Within PBE0, monoclinic K$_{2}$C$_{3}$O$_{4}$F$_{6}$ in C2/m, #12 is found to have a net magnetic moment of 0.00 μB per atom.
Within DFT (r2SCAN), monoclinic Ag$_{2}$LaLuS$_{4}$ in P2$_{1}$, #4 is found to have a net magnetic moment of 0.00 μB per atom.
rhombohedral Mn$_{2}$Rh$_{4}$Se$_{3}$S$_{5}$ in R3m, #160 was studied in DFT (r2SCAN), where its net magnetic moment equals 0.00 μB per atom.
Within DFT-PBE, MnP-type palladium monosilicide is found to have a net magnetic moment of 0.00 μB per atom.
Within rev-vdW-DF2, tetragonal S$_{5}$O$_{4}$ in I-4, #82 is found to have a net magnetic moment of 0.00 μB per atom.
Within DFT-PBEsol, hexagonal Sr$_{3}$TcN$_{3}$ in P6$_{3}$/m, #176 (remark: the magnetic order is undecided) is found to have a net magnetic moment of 0.15 μB per atom.
Within r2SCAN+U, ZnMn3O4 in P-1 is found to have a net magnetic moment of 0.00 μB per atom.
Within DFT (r2SCAN), rhombohedral PbBeO$_{3}$ in R-3c, #167 is found to have a net magnetic moment of 0.00 μB per atom.